Calculated properties

Formula; Space group; Theory; Remark; Result
rubidium cerium bromide (RbCe₂Br₆); #15; HSE06; -; calculated band gap 0.95 eV
C₁₆H₂₂CuN₄O₁₀; #2; HSE06; -; calculated min. direct gap 3.90 eV
scheelite-type potassium pertechnetate; -; HSE06; -; "calculated min. direct gap 4.77 eV; calculated band gap including spin-orbit coupling 4.76 eV"
Sr₄Ir intermetallic; #43; r2SCAN; metallic, and in good metals electrons carry most of the heat; "K/G 1.83; speed of sound (longitudinal) 2.73 km s⁻¹; shear wave velocity 1.54 km s⁻¹; average speed of sound 1.71 km s⁻¹; Debye temperature θD 143 K; amorphous limit of the lattice thermal conductivity 0.26 W/mK"
NiMnSc2O6; P21/c; HSE06; -; "maximum absolute local magnetic moment on Mn (atomic-sphere integration) 2.65 μ_B; maximum absolute local magnetic moment on Ni (atomic-sphere integration) 1.68 μ_B"
ScSbTe; I4/mmm; HSE06; -; calculated band gap including spin-orbit coupling 0.00 eV
C₄H₁₄CuK₂N₆O₈; #14; r²SCAN+rVV10; -; "electron effective mass for density of states calculations 16 mₑ; effective density of states in the conduction band at 300 K 1.6e+21 cm⁻³; energy distance to the next-lowest conduction band with the same spin orientation 0.00 eV; energy separation to the opposite-spin conduction band minimum 1.64 eV; valence-band density-of-states effective mass 21 mₑ; effective density of states in the valence band at 300 K 2.5e+21 cm⁻³"
yttrium molybdenum germanide (YMoGe₃); #194; r2SCAN; -; DOS(EF) 0.29 per eV per atom
Sr₅Zn₂Bi intermetallic; #140; r2SCAN; -; "magnetic polarization J 0.074 T; spin polarisation at the Fermi level 44 %"
Na2Cu2Zr3S8; C2/m; r2SCAN; -; "average Bader charge of Na 0.89 e; average Bader charge of Cu 0.41 e; average Bader charge of Zr 2.17 e; average Bader charge of S -1.14 e"
zinc hafnium fluoride (Zn₂HfF₈); #12; r²SCAN shifted to the HSE06 gap; -; "refractive index extrapolated to infinite wavelength 1.51; ε_inf 2.29; 589 nm refractive index 1.52; Δn (long-wavelength limit) 0.020; Δn at 589 nm 0.021; Abbe's number 87"
C₆H₁₀Br₂Cl₂CuN₈; #14; HSE06; -; calculated band gap 2.48 eV
ordered K₀.₂₅Na₀.₅Li₀.₂₅Br; #63; HSE06; -; "calculated min. direct gap 5.51 eV; calculated band gap including spin-orbit coupling 5.37 eV; calculated minimum direct band gap with spin-orbit coupling 5.37 eV"
C1 Sb1 Ti4; #15; r2SCAN; -; DOS(EF) 0.68 per eV per atom
Ag₆Zn₅ intermetallic; #12; r2SCAN; -; "number of electrons in occupied 4d states per Ag atom 9.9; centroid of the occupied Ag 4d PDOS (EF = 0) -5.19 eV; number of electrons in occupied 3d states per Zn atom 10; centroid of the occupied Zn 3d PDOS (EF = 0) -7.79 eV"
magnesium silver antimonide (MgAg₄Sb); #12; r2SCAN; -; compression modulus 77 GPa